Computed values

According to r2SCAN-D4//PBE0-D3(BJ), gaseous WO2 has an energy of the triplet relative to the broken-symmetry singlet of 12.0 kJ/mol.